Simulation summary

At the r²SCAN level, LiTb2CdPb2 (space group P3m1) shows a formation energy of -0.6 eV per atom.
At the r2SCAN+rVV10 level, cubic Cs$_{2}$MgMnCl$_{6}$ (space group #225) shows a formation energy of -2.2 eV per atom.
At the r2SCAN+rVV10 level, monoclinic LiBiS$_{2}$ (space group #12) shows a formation energy of -0.9 eV per atom.
At the r²SCAN level, orthorhombic ZrRh (space group #63) shows a formation energy of -0.9 eV per atom.
According to r2SCAN+rVV10, CsCuCdS2 (space group C2221) has a formation energy of -0.9 eV per atom.
According to r2SCAN+rVV10, tetragonal K$_{2}$MgBr$_{2}$Cl$_{2}$ (space group #139) has a formation energy of -2.1 eV per atom.
According to r2SCAN+rVV10, cubic Mg$_{4}$As$_{2}$S (space group #227) has a formation energy of -0.9 eV per atom.
According to r2SCAN+rVV10, orthorhombic RbKTe$_{2}$ (space group #26) has a formation energy of -1.0 eV per atom.
According to r²SCAN, tetragonal Sc$_{2}$FeH$_{2}$ (space group #139) has a formation energy of -0.3 eV per atom.
According to r²SCAN, cubic Ca$_{2}$CoRhH$_{6}$ (space group #225) has a formation energy of -0.5 eV per atom.
According to r²SCAN, monoclinic SrMg$_{2}$TeO$_{6}$ (space group #12) has a formation energy of -2.4 eV per atom.
At the r2SCAN+rVV10 level, B2 MgTl (space group #221) shows a formation energy of 0.0 eV per atom. Experiment gives it a formation enthalpy of -12 kcal/mol (298 K).